Computed values

LaNiGa (space group P63/mmc), (11-20) surface, 6.4 Å film
functional: DFT-r2SCAN
WF: 3.37 eV

AlY(110) slab (space group Pm-3m), d_slab = 10.1 Å
functional: vdW-DF3-opt1
WF: 3.48 eV

SrCd2 (space group Imma), (110) surface, 8.5 Å film
functional: r2SCAN+D3(BJ)-ATM
WF: 3.03 eV

SnGe5(001) slab (space group P21/m), 10.1 Å thick hydrogen-passivated film
functional: DFT-PBEsol
WF: 4.40 eV

In5Ni2Zr(100) slab (space group I4/mmm), d_slab = 6.5 Å
functional: DFT (LDA)
WF: 4.30 eV

Ni4Ta3(100) slab (space group I4/mmm), d_slab = 7.8 Å
functional: vdW-DF-C09
WF: 3.61 eV

ordered Hf0.8Ti0.2C(100) slab (space group I4/m), d_slab = 3.6 Å
functional: DFT-r2SCAN
WF: 3.66 eV

Zn3Zr2Hf(110) slab (space group P4/mmm), d_slab = 9.3 Å
functional: DFT-HSE06
WF: 4.17 eV

CuIr2Sr2Si3(010) slab (space group Amm2), d_slab = 10.5 Å
functional: BEEF-vdW
WF: 3.84 eV

InNi2Y(11-20) slab (space group R-3m), d_slab = 8.8 Å
functional: DFT-r2SCAN
WF: 4.06 eV

Au3In2Sn, (010) film, about 8 Å thick (on the ordered crystal's own axes), with Bi for the outermost In
functional: DFT-r2SCAN
WF: 4.19 eV

CuPt5(010) slab (space group Cmmm), d_slab = 5.8 Å
functional: BEEF-vdW
WF: 5.90 eV

Ga2Rh2Y(100) slab (space group P4/nmm), d_slab = 6.3 Å
functional: DFT-PBEsol
WF: 4.26 eV

Nb8Ir (space group Fmmm), (001) surface, 13.7 Å film
functional: DFT (LDA)
WF: 4.32 eV

AlB2-type YB2(10-11) slab (space group P6/mmm), d_slab = 20.5 Å
functional: DFT-PBEsol
WF: 3.23 eV

CaBa5, thin (10-10)-oriented layer, t_film ≈ 13 Å, surface ∥ parent {11-20}_hex, Sr replacing the outermost Ba
functional: DFT-r2SCAN
WF: 2.53 eV